At the r²SCAN+rVV10 level, scandium-doped wurtzite GaN (16.7% of cation sites) ((0001) film at -1% biaxial strain, one quasi-random Ga40Sc8N48 cell, lowest unconstrained path found for polarization reversal in 48 formula units) (remark: not checked against measurements) shows an energy barrier for polarization reversal of 109.9 meV per formula unit.
At the PBEsol level, polar orthorhombic (Pca21) HfO2 with 75% Zr on the cation sites, the dopants filling adjacent cation planes in turn, normal to the b axis (stress-free, Zr24Hf8O64 cell, uniform polarization reversal through the tetragonal structure) (remark: not checked against measurements) shows an energy barrier for polarization reversal of 50.2 meV per formula unit, an energy of the polarization-reversed state with respect to the starting state, for a fixed dopant arrangement of -0.1 meV per formula unit and a half of the polarisation reversal 2P_s along the c-axis of 54.5 μC cm⁻².
At the r²SCAN+rVV10 level, polar orthorhombic HfO2 with Zr substituting for 25% of the cations (stress-free, one quasi-random Hf24Zr8O64 cell, uniform polarization reversal through the tetragonal structure) (remark: not checked against measurements) shows an energy barrier for polarization reversal of 73.5 meV per formula unit, an energy of the polarization-reversed state with respect to the starting state, for a fixed dopant arrangement of -0.1 meV per formula unit and a half of the polarisation reversal 2P_s along the c-axis of 53.8 μC cm⁻².
According to r2SCAN, Ce-doped polar orthorhombic (Pca2_1) ZrO2 with Ce on 6.25% of cation sites, the dopants filling adjacent cation planes normal to the polar phase's c axis in turn (stress-free, Zr30Ce2O64 cell, uniform polarization reversal with the polar and spacer layers swapping roles) (remark: not checked against measurements) has an energy barrier for polarization reversal of 29.3 meV per formula unit, an energy of the polarization-reversed state with respect to the starting state, for a fixed dopant arrangement of -0.7 meV per formula unit and a half of the polarisation reversal 2P_s along the c-axis of 48.6 μC cm⁻².
At the PBEsol level, AlN (wurtzite), Mg content 25% and Ta content 12.5% of cation sites (stress-free, one quasi-random Al30Mg12Ta6N48 cell, lowest unconstrained path found for polarization reversal in 48 formula units) (remark: not checked against measurements) shows an energy barrier for polarization reversal of 41.7 meV per formula unit.
According to LDA, AlN (wurtzite), Ca content 12.5% and Zr content 12.5% of cation sites (stress-free, one quasi-random Al36Ca6Zr6N48 cell, uniform polarization reversal through the layered hexagonal structure) (remark: not checked against measurements) has an energy barrier for polarization reversal of 125.6 meV per formula unit, an energy of the polarization-reversed state with respect to the starting state, for a fixed dopant arrangement of -10.1 meV per formula unit and a half of the polarisation reversal 2P_s along the c-axis of 114.9 μC cm⁻².
According to HSE06 on r²SCAN+rVV10 geometries, polar orthorhombic ZrO2 with Ge substituting for 6.25% of the cations ((001) film at 0% biaxial strain, one quasi-random Zr30Ge2O64 cell, uniform polarization reversal through the tetragonal structure) (remark: not checked against measurements) has an energy barrier for polarization reversal of 18.6 meV per formula unit.
According to r²SCAN+rVV10, indium-doped wurtzite GaN (8.33% of cation sites) (stress-free, one quasi-random Ga44In4N48 cell, lowest unconstrained path found for polarization reversal in 48 formula units) (remark: not checked against measurements) has an energy barrier for polarization reversal of 119.3 meV per formula unit.
At the r2SCAN level, polar orthorhombic (Pca21) HfO2 with 25% Zr on the cation sites, the dopants filling adjacent cation planes in turn, normal to the b axis (stress-free, Hf24Zr8O64 cell, uniform polarization reversal with the polar and spacer layers swapping roles) (remark: not checked against measurements; another path to the same state is lower) shows an energy barrier for polarization reversal of 67.8 meV per formula unit.
At the r²SCAN+rVV10 level, wurtzite GaN with Sc on 33.3% of the cation sites ((0001) film at -2% biaxial strain, one quasi-random Ga32Sc16N48 cell, uniform polarization reversal through the layered hexagonal structure) (remark: not checked against measurements) shows an energy barrier for polarization reversal of 447.8 meV per formula unit and an energy of the polarization-reversed state with respect to the starting state, for a fixed dopant arrangement of 0.7 meV per formula unit.
According to r2SCAN, Y- and Nb-codoped o-HfO2 (Pca2₁), Y at 3.12% and Nb at 3.12% of the cation sublattice (stress-free, one quasi-random Hf30YNbO64 cell, uniform polarization reversal with the polar and spacer layers swapping roles) (remark: not checked against measurements; another path to the same state is lower) has an energy barrier for polarization reversal of 59.3 meV per formula unit.
At the r2SCAN level, yttrium-doped wurtzite Al0.75Sc0.25N (16.7% of cation sites) (stress-free, one quasi-random Al28Sc12Y8N48 cell, uniform polarization reversal through the layered hexagonal structure) (remark: not checked against measurements) shows an energy barrier for polarization reversal of 126.6 meV per formula unit and an energy of the polarization-reversed state with respect to the starting state, for a fixed dopant arrangement of -2.2 meV per formula unit.
At the HSE06 on r²SCAN+rVV10 geometries level, polar orthorhombic (Pca21) Hf0.5Zr0.5O2 with C on 6.25% of the cation sites (stress-free, one quasi-random Hf15Zr15C2O64 cell, uniform polarization reversal through the tetragonal structure) (remark: not checked against measurements; the tetragonal structure is distorted) shows an energy barrier for polarization reversal of 123.8 meV per formula unit.
According to r2SCAN, La,F-codoped polar orthorhombic HfO2 (Pca2₁) with La on 6.25% of cation sites and F on 3.12% of anion sites (stress-free, one quasi-random Hf30La2O62F2 cell, uniform polarization reversal through the tetragonal structure) (remark: not checked against measurements; the tetragonal structure is distorted) has an energy barrier for polarization reversal of 66.4 meV per formula unit, an energy of the polarization-reversed state with respect to the starting state, for a fixed dopant arrangement of 14.7 meV per formula unit and a half of the polarisation reversal 2P_s along the c-axis of 46.6 μC cm⁻².
At the r²SCAN+rVV10 level, La,F-codoped polar orthorhombic Hf0.5Zr0.5O2 (Pca2₁) with La on 6.25% of cation sites and F on 3.12% of anion sites (stress-free, one quasi-random Hf15Zr15La2O62F2 cell, lowest unconstrained path found for polarization reversal in 32 formula units) (remark: not checked against measurements; the saddle is unconfirmed) shows an energy barrier for polarization reversal of 43.4 meV per formula unit.
According to LDA, Ba-doped polar orthorhombic ZrO2 (Pca2₁) with Ba on 3.12% of cation sites and charge-compensating vacancies on 1.56% of O sites ((001) film at -1% biaxial strain, one quasi-random Zr31BaO63 cell, uniform polarization reversal with the polar and spacer layers swapping roles) (remark: not checked against measurements) has an energy barrier for polarization reversal of 55.6 meV per formula unit, an energy of the polarization-reversed state with respect to the starting state, for a fixed dopant arrangement of 33.7 meV per formula unit and a half of the polarisation reversal 2P_s along the c-axis of 54.2 μC cm⁻².
According to LDA, boron-doped wurtzite AlN (20.8% of cation sites) (stress-free, one quasi-random Al38B10N48 cell, lowest unconstrained path found for polarization reversal in 48 formula units) (remark: not checked against measurements) has an energy barrier for polarization reversal of 90.1 meV per formula unit.
According to r2SCAN, Lu- and Nb-codoped o-Hf0.5Zr0.5O2 (Pca2₁), Lu at 12.5% and Nb at 12.5% of the cation sublattice (stress-free, one quasi-random Hf12Zr12Lu4Nb4O64 cell, uniform polarization reversal through the tetragonal structure) (remark: not checked against measurements) has an energy barrier for polarization reversal of 40.9 meV per formula unit, an energy of the polarization-reversed state with respect to the starting state, for a fixed dopant arrangement of -3.0 meV per formula unit and a half of the polarisation reversal 2P_s along the c-axis of 51.6 μC cm⁻².
According to r²SCAN+rVV10, lutetium-doped wurtzite Al0.83Sc0.17N (8.33% of cation sites) (stress-free, one quasi-random Al36Sc8Lu4N48 cell, uniform polarization reversal through the layered hexagonal structure) (remark: not checked against measurements) has an energy barrier for polarization reversal of 139.3 meV per formula unit, an energy of the polarization-reversed state with respect to the starting state, for a fixed dopant arrangement of 3.9 meV per formula unit and a half of the polarisation reversal 2P_s along the c-axis of 116.0 μC cm⁻².
At the HSE06 on r²SCAN+rVV10 geometries level, Gd,F-codoped polar orthorhombic Hf0.5Zr0.5O2 (Pca2₁) with Gd on 6.25% of cation sites and F on 3.12% of anion sites (stress-free, one quasi-random Hf15Zr15Gd2O62F2 cell, uniform polarization reversal through the tetragonal structure) (remark: not checked against measurements) shows an energy barrier for polarization reversal of 56.7 meV per formula unit.
At the LDA level, Y-doped polar orthorhombic ZrO2 (Pca2₁) with Y on 6.25% of cation sites and charge-compensating vacancies on 1.56% of O sites ((001) film at +1% biaxial strain, one quasi-random Zr30Y2O63 cell, lowest unconstrained path found for polarization reversal in 32 formula units) (remark: not checked against measurements) shows an energy barrier for polarization reversal of 24.9 meV per formula unit.
According to PBEsol, wurtzite GaN with Mg on 16.7% of the cation sites and Ti on 16.7% of the cation sites (stress-free, one quasi-random Ga32Mg8Ti8N48 cell, uniform polarization reversal through the layered hexagonal structure) (remark: not checked against measurements) has an energy barrier for polarization reversal of 231.7 meV per formula unit, an energy of the polarization-reversed state with respect to the starting state, for a fixed dopant arrangement of 0.8 meV per formula unit and a half of the polarisation reversal 2P_s along the c-axis of 127.0 μC cm⁻².
At the r²SCAN+rVV10 level, Pca2_1 HfO2:(Gd,Si) with 6.25% Gd and 3.12% Si on the cation sublattice and 1.56% charge-compensating V_O on the O sublattice (stress-free, one quasi-random Hf29Gd2SiO63 cell, uniform polarization reversal through the tetragonal structure) (remark: not checked against measurements) shows an energy barrier for polarization reversal of 55.0 meV per formula unit, an energy of the polarization-reversed state with respect to the starting state, for a fixed dopant arrangement of 36.7 meV per formula unit and a half of the polarisation reversal 2P_s along the c-axis of 45.2 μC cm⁻².
At the HSE06 on r²SCAN+rVV10 geometries level, Pb-doped polar orthorhombic ZrO2 (Pca2₁) with Pb on 3.12% of cation sites and charge-compensating vacancies on 1.56% of O sites (stress-free, one quasi-random Zr31PbO63 cell, uniform polarization reversal through the tetragonal structure) (remark: not checked against measurements) shows an energy barrier for polarization reversal of 43.0 meV per formula unit.
At the LDA level, wurtzite Al0.67Sc0.33N with Y on 4.17% of the cation sites (stress-free, one quasi-random Al30Sc16Y2N48 cell, lowest unconstrained path found for polarization reversal in 48 formula units) (remark: not checked against measurements) shows an energy barrier for polarization reversal of 56.3 meV per formula unit.
At the r²SCAN+rVV10 level, wurtzite AlN:O with 6.25% anion-site substitution and 2.08% of cation sites vacant for charge compensation (stress-free, Al47N45O3 cell, uniform polarization reversal through the layered hexagonal structure) (remark: not checked against measurements) shows an energy barrier for polarization reversal of 207.3 meV per formula unit and an energy of the polarization-reversed state with respect to the starting state, for a fixed dopant arrangement of 0.0 meV per formula unit.
At the r²SCAN+rVV10 level, Mg-doped polar orthorhombic HfO2 (Pca2₁) with Mg on 3.12% of cation sites and charge-compensating vacancies on 1.56% of O sites ((001) film at +1% biaxial strain, one quasi-random Hf31MgO63 cell, uniform polarization reversal with the polar and spacer layers swapping roles) (remark: not checked against measurements) shows an energy barrier for polarization reversal of 41.9 meV per formula unit, an energy of the polarization-reversed state with respect to the starting state, for a fixed dopant arrangement of 14.0 meV per formula unit and a half of the polarisation reversal 2P_s along the c-axis of 47.8 μC cm⁻².
At the r²SCAN+rVV10 level, polar orthorhombic (Pca21) HfO2 with Al on 3.12% of the cation sites and F on 1.56% of the anion sites (stress-free, one quasi-random Hf31AlO63F cell, uniform polarization reversal through the tetragonal structure) (remark: not checked against measurements; the tetragonal structure is distorted) shows an energy barrier for polarization reversal of 75.6 meV per formula unit, an energy of the polarization-reversed state with respect to the starting state, for a fixed dopant arrangement of 9.2 meV per formula unit and a half of the polarisation reversal 2P_s along the c-axis of 50.7 μC cm⁻².
At the LDA level, ZrO2, polar orthorhombic phase (Pca21) ((111) film at +2% biaxial strain, uniform polarization reversal through the tetragonal structure) (remark: not checked against measurements) shows an energy barrier for polarization reversal of 28.4 meV per formula unit and a half of the polarisation reversal 2P_s along the c-axis of 51.2 μC cm⁻².
At the r2SCAN level, gallium-doped wurtzite Al0.75Sc0.25N (16.7% of cation sites) ((0001) film at -1% biaxial strain, one quasi-random Al28Sc12Ga8N48 cell, uniform polarization reversal through the layered hexagonal structure) (remark: not checked against measurements) shows an energy barrier for polarization reversal of 410.0 meV per formula unit and an energy of the polarization-reversed state with respect to the starting state, for a fixed dopant arrangement of 4.7 meV per formula unit.
According to r2SCAN, polar orthorhombic (Pca21) ZrO2 with Gd on 6.25% of the cation sites and compensating vacancies on 1.56% of the O sites ((001) film at +2% biaxial strain, one quasi-random Zr30Gd2O63 cell, uniform polarization reversal with the polar and spacer layers swapping roles) (remark: not checked against measurements) has an energy barrier for polarization reversal of 9.8 meV per formula unit, an energy of the polarization-reversed state with respect to the starting state, for a fixed dopant arrangement of -3.6 meV per formula unit and a half of the polarisation reversal 2P_s along the c-axis of 38.1 μC cm⁻².
At the r2SCAN level, AlN (wurtzite), Zn content 4.17% and Ti content 4.17% of cation sites (stress-free, one quasi-random Al44Zn2Ti2N48 cell, lowest unconstrained path found for polarization reversal in 48 formula units) (remark: not checked against measurements) shows an energy barrier for polarization reversal of 84.2 meV per formula unit.